crystal	space group	case	theory	result	experiment
AuCu3-type YSn<sub>3</sub>	Pm-3m	(111) surface, t<sub>film</sub> = 8.0 Å	GGA-PBEsol	work function 3.94 eV	-
fluorite-type PtIn<sub>2</sub>	-	Re substitutional on In (Re<sub>In</sub>), 1 in every 16 substituted	r²SCAN	density of states within about 0.4 eV of the Fermi level 0.462 states/eV per atom	-
TiPt4Ni3Si8	Pm	-	HSE	density of states within about 0.4 eV of the Fermi level 0.290 states/eV per atom	-
Fe<sub>3</sub>Co<sub>4</sub>Pt<sub>3</sub>Ni<sub>2</sub>	Pm	Au substitutional on Ni (Au<sub>Ni</sub>) (13-fold site), 1 in every 6 substituted	optPBE-vdW	density of states within about 0.4 eV of the Fermi level 1.030 states/eV per atom; spin polarisation near the Fermi level -55.76 %; net spin moment of the cell 52.57 μB; largest spin moment on one atom 2.801 μB	-
AgInSe<sub>2</sub>	R-3m	Pb substitutional on Ag (Pb<sub>Ag</sub>), 1 in every 7 substituted	HSE	calculated widest gap near the Fermi level 0.799 eV; calculated gap between filled and empty levels 0.000 eV	undoped AgInSe2 (chalcopyrite, I-42d): band gap = 1.24 eV
ordered InP<sub>0.2</sub>As<sub>0.4</sub>Sb<sub>0.4</sub>	Imm2	-	GGA-PBEsol	shear modulus (Hill average) 24.60 GPa; Young's modulus (Hill average) 63.61 GPa; Poisson's ratio (Hill average) 0.293; Vickers hardness (empirical estimate) 3.714 GPa; longitudinal speed of sound in a polycrystal 3.899 km/s; transverse speed of sound in a polycrystal 2.109 km/s	-
Cr<sub>2</sub>NbMoN<sub>4</sub>	P3m1	neutral Cr-site vacancy (V<sub>Cr</sub>) (site 2 of 2), 32 atoms/cell	vdW-DF2	density of states within about 0.4 eV of the Fermi level 0.503 states/eV per atom; spin polarisation near the Fermi level -5.62 %; net spin moment of the cell 2.995 μB; largest spin moment on one atom 0.955 μB	-
BaPbTa2O6	P4/mmm	-	r²SCAN	lattice constant a 4.073 Å; lattice constant c 8.173 Å; density 9.829 g/cm³; mean distance to the nearest neighbour 2.206 Å; mean distance from Ta to its 6 nearest neighbours 2.039 Å	-